Formula; Functional; Remark; Result
individual O atom on an uncovered NiAl(110) substrate; r2SCAN+rVV10; -; "distance to the nearest Al atom (at its lowest site) 1.80 Å; height above the clean surface's outermost atom (at its lowest site) 1.00 Å; Bader charge (at its lowest site) -1.57 e; magnitude of its Hirshfeld spin moment (at its lowest site) 0.00 μB"
isolated W adatom on Al(111) with 25% Pd in the top layer; r2SCAN+rVV10; "functionals disagree on its spin; the added element's arrangement is assumed"; "distance to the nearest Al atom (at the easiest hop's saddle) 2.47 Å; height above the clean surface's outermost atom (at the easiest hop's saddle) 1.76 Å; magnitude of its Hirshfeld spin moment (at the easiest hop's saddle) 2.60 μB"